Computed values

We ran DD-r²SCAN on a defect pair of an Al substitutional on Si and a Si-on-N antisite in β-silicon nitride (space group P63/m) (on N bonded to 3 Si at 1.74 Å on average, magnetization 0 μB per cell at charge 0 and 1 μB per cell at charge -1, not the lowest-energy form at charge 0) (remark: a lower electronic state was found; one charge is never the lowest (negative U); the pair isn't bound at some charges; such values missed their lab check) and found that its full width at half maximum of the emission band at 0 K for electron capture at charge 0 is 0.62 eV and its emission FWHM at 0 K for hole capture in charge state -1 is 0.55 eV.
We ran r2SCAN on Mn on Si's site in Si2N2O (space group Cmc21) (net spin 3 μB at charge 0 and 4 μB at charge -1) (remark: such values missed their lab check) and found that its full width at half maximum of the emission band at 0 K for electron capture at charge 0 is 0.62 eV and its emission FWHM at 0 K for hole capture in charge state -1 is 0.57 eV.
We ran HSE06 on a defect pair of a Ta substitutional on Hf and H at an interstitial site in HfZrO4 (HZO) (space group Pc) (net spin moment: 0 μB for charge -2, 1 μB for charge -3) (remark: the host also self-traps holes; such values missed their lab check) and found that its emission FWHM at 0 K for hole capture in charge state -3 is 0.47 eV.
We ran HSE06 on Ga on Si's site next to a vacancy of Si in 4H-SiC (space group P63mc) (on the hexagonal site of Si and the hexagonal site of Si, net spin 2 μB at charge -1 and 3 μB at charge -2) (remark: the same atoms are lower as another defect; the spin is unsure; may be a broken-symmetry spin state; the pair isn't bound at some charges; such values missed their lab check) and found that its full width at half maximum of the emission band at 0 K for electron capture at charge -1 is 0.32 eV and its emission FWHM at 0 K for hole capture in charge state -2 is 0.32 eV.
We ran DD-r²SCAN on N on O's site next to interstitial Li in α-quartz SiO2 (space group P3221) (net spin 1 μB at charge +1 and 0 μB at charge 0) (remark: such values missed their lab check) and found that its full width at half maximum of the emission band at 0 K for electron capture at charge +1 is 0.73 eV and its emission FWHM at 0 K for hole capture in charge state 0 is 0.73 eV.
When a defect pair of an In substitutional on Ga and a Zn substitutional on Ga in GaN (gallium nitride) (net spin moment: 1 μB for charge 0, 0 μB for charge -1) is calculated with HISS (remark: such values missed their lab check), the full width at half maximum of the emission band at 0 K for electron capture at charge 0 is 0.47 eV.
We ran DD-r²SCAN on Tc at a substitutional site in Si (silicon) (net spin moment: 1 μB for charge 0, 0 μB for charge -1) (remark: such values missed their lab check) and found that its full width at half maximum of the emission band at 0 K for electron capture at charge 0 is 0.12 eV and its emission FWHM at 0 K for hole capture in charge state -1 is 0.11 eV.
We ran HISS on an As substitutional on O in baddeleyite (zirconium dioxide) (on O bonded to 3 Zr at 2.09 Å on average, magnetization 0 μB per cell at charge +5 and 1 μB per cell at charge +4, not the lowest-energy form at charge +4) (remark: it has rearranged away from the named sites; one charge is never the lowest (negative U); the host also self-traps holes; such values missed their lab check) and found that its emission FWHM at 0 K for hole capture in charge state +4 is 0.55 eV.
When a defect pair of a N substitutional on O and an O-site vacancy in beta-gallium(III) oxide (space group C2/m) (O sites with 4 Ga ligands, mean bond length 2.01 Å, and 3 Ga ligands, mean bond length 1.87 Å, net spin moment 1 μB when the charge is +2 and 0 μB when it is +1, metastable geometry at charge +1) is calculated with HSE06 (remark: the host also self-traps holes; such values missed their lab check), the emission FWHM at 0 K for hole capture in charge state +1 is 0.54 eV.